diamond cubic silicon in #227, pair made of Pt on a lattice site and interstitial O, charge +1, spin 1/2, about Cs symmetry, nucleus: Si with 4 Si at 2.35 to 2.37 Å, 5.89 Å from the atom with the most spin, mean of 2 alike; HSE06 (remark: probably depends on the cell's size; the isotropic part lacks core polarization); smallest-magnitude principal value of the ²⁹Si hyperfine tensor: -2.90 MHz; middle principal silicon-29 HFC value by magnitude: -3.07 MHz; largest-magnitude principal component of A(²⁹Si): -8.64 MHz
4H-SiC in P63mc, F on C's site, 4H polytype, charge +2, spin 1/2, on the quasi-cubic site of C, about Cs symmetry, nucleus: Si with 4 C at 1.87 to 1.89 Å, 3.08 Å from the atom with the most spin; HSE06 (remark: this charge is never the stable one; the isotropic part lacks core polarization); smallest-magnitude principal value of the ²⁹Si hyperfine tensor: -24.4 MHz; middle principal silicon-29 HFC value by magnitude: -25.0 MHz; largest-magnitude principal component of A(²⁹Si): -26.8 MHz